Simulation summary

When KNaBeH4 (P63) is calculated with r2SCAN meta-GGA, the theoretical energy gap is 4.91 eV.

When rhombohedral SnNp3Na3S8 (R-3m) is calculated with HSE06 hybrid DFT, the theoretical energy gap is 0.00 eV.

When triclinic C15H9Br3N2O2 (P1) is calculated with HSE06 hybrid DFT, the theoretical energy gap is 4.02 eV.

When cubic BiAgFr2Br6 (Fm-3m) is calculated with HSE06 hybrid DFT, the theoretical energy gap is 2.09 eV.

When monoclinic TlK2RbI4 (P2/m) is calculated with HSE06 hybrid DFT, the theoretical energy gap is 4.26 eV.

We ran r2SCAN+U on K3NiOs2O9 (P-3m1) and found that its theoretical energy gap is 0.00 eV.

When monoclinic NiSb2F8 (C2/c) is calculated with HSE06 hybrid DFT, the theoretical energy gap is 5.77 eV.

When tetragonal BaSi2As2 (P42mc) is calculated with HSE06 hybrid DFT, the theoretical energy gap is 0.80 eV.

When tetragonal GaMg2CuS4 (I-42m) is calculated with HSE06 hybrid DFT, the theoretical energy gap is 2.96 eV.

When hexagonal InZnHf (P63/mmc) is calculated with r2SCAN meta-GGA, the theoretical energy gap is 0.00 eV.

We ran HSE06 hybrid DFT on rhombohedral Al2Zn3SeS5 (R3) and found that its theoretical energy gap is 3.44 eV.

When Fr2Zn3F8 (C2/m) is calculated with HSE06 hybrid DFT, the theoretical energy gap is 6.18 eV.

When monoclinic TmPm2Cs3Te6 (C2/m) is calculated with r2SCAN+rVV10 (remark: 4f levels left out), the theoretical energy gap is 1.50 eV.

When CsTl5O8 (C2/m) is calculated with r2SCAN meta-GGA, the theoretical energy gap is 0.58 eV.

We ran HSE06 hybrid DFT on Al5O7(OH) (P63mc) and found that its theoretical energy gap is 6.95 eV.

When monoclinic Na4LuC3O9F (Cc) is calculated with HSE06 hybrid DFT, the theoretical energy gap is 6.59 eV.